missing O atom with 2 H atoms added, near the boundary of monoclinic HfO2(001) on amorphous SiO2, distance to interface 1 = 2.5 Å, in m-HfO2 by r2SCAN meta-GGA (remark: one site in one model; a metastable level in HSE06; the same calculation in HSE06 missed its lab check) => ε(+2/+1) − E_VBM (monoclinic HfO2) 3.63 eV, ε(+1/0) − E_VBM (monoclinic HfO2) 2.03 eV, ε(0/-1) − E_VBM (monoclinic HfO2) 4.45 eV, ε(-1/-2) − E_VBM (monoclinic HfO2) 4.39 eV